Computed values

r2SCAN+rVV10 predicts that trigonal Sn₃W₄S₁₁ (tin tungsten sulfide) in P3̄ has a heat of formation of -0.73 eV per atom.
r2SCAN predicts that tetragonal La₂P₃N₇ in P4̄2₁m has a heat of formation of -1.24 eV per atom.
r2SCAN predicts that hexagonal Sr₂IrIn₂As₃ (strontium iridium indium arsenide) in P6̄m2 has a heat of formation of -0.78 eV per atom.
HSE06 gives rhombohedral ordered SnSe₀.₅S₀.₅ in R3m a heat of formation of -0.37 eV per atom.
r2SCAN+rVV10 gives trigonal thallium selenite (Tl₂SeO₃) in P3̄m1 a heat of formation of -0.89 eV per atom.
HSE06 predicts that ZnBe2S3 in I-4m2 has a heat of formation of -1.09 eV per atom.
r2SCAN predicts that rhombohedral Ag₃Mg₂In₃S₈ (silver magnesium indium sulfide) in R3̄m has a heat of formation of -0.80 eV per atom.
r2SCAN+rVV10 predicts that triclinic Dy₄Mg₂HfZrO₁₂ in P1̄ has a heat of formation of -3.73 eV per atom.